DFT results

| crystal | system | theory | remark | result |
|---|---|---|---|---|
| a-InSnO_x (In:Sn = 1:1) | - | r2SCAN meta-GGA | a learned potential made the glass; not checked against measurements | share of O atoms with coordination number 2 1 %; share of O atoms with coordination number 3 70 %; share of O atoms with coordination number 4 28 %; share of O atoms with coordination number 5 0 % |
| amorphous phase of In-Ga-Zn-O with 2:1:2 cation stoichiometry | O atom (bonded to 4 In; 3.81 Å from the defect) at an O vacancy (charge 0; the missing O was bonded to 1 In, 1 Ga and 1 Zn; nearest metals Zn at 1.7 Å, In at 1.8 Å, Ga at 2.4 Å, Zn at 2.9 Å and In at 3.2 Å) | r2SCAN meta-GGA | such values missed their lab check; a learned potential made the glass | quadrupole coupling C_Q of ¹⁷O -3.01 MHz; field-gradient asymmetry η 0.69 |